| Crystal | Symmetry | Theory | Remark | Result |
|---|---|---|---|---|
| NaBeBi | P63/mmc | MS2 | - | harmonic average of the effective mass of holes over crystal directions 0.198 m_0 |
| Cs2NaAsBr2Cl4 | I4/mmm | WC | - | harmonic average of the effective mass of holes over crystal directions 2.598 m_0; largest normal-mode wavenumber at the simulation cell's Brillouin-zone center 269.2 cm^-1 |
| ordered Al<sub>0.25</sub>Ga<sub>0.75</sub>O | P1 | r2SCAN | doubtful | harmonic average of the effective mass of holes over crystal directions 0.766 m_0 |
| magnesium tin oxide MgSn<sub>3</sub>O<sub>4</sub> | Amm2 | HLE17 | doubtful | harmonic average of the effective mass of holes over crystal directions 1.045 m_0 |
| Ge<sub>2</sub>TiF<sub>8</sub> | C2/m | TASK | - | harmonic average of the effective mass of holes over crystal directions 1.296 m_0 |
| ordered BaSe<sub>0.8</sub>Te<sub>0.2</sub> | I4/m | LDA | - | harmonic average of the effective mass of holes over crystal directions 0.413 m_0 |
| lanthanum yttrium scandium oxide La<sub>2</sub>YScO<sub>6</sub> | R3 | HISS | - | harmonic average of the effective mass of holes over crystal directions 1.437 m_0; arithmetic mean of the Voigt and Reuss shear moduli 54.73 GPa; modulus of elasticity (Hill average) 145.2 GPa; largest normal-mode wavenumber at the simulation cell's Brillouin-zone center 600.2 cm^-1; Poisson's ratio (Hill) 0.327; v<sub>L</sub> (polycrystal) 6.159 km s⁻¹ |
| ZrPtGe | F-43m | GLLB-SC | - | harmonic average of the effective mass of holes over crystal directions 0.355 m_0 |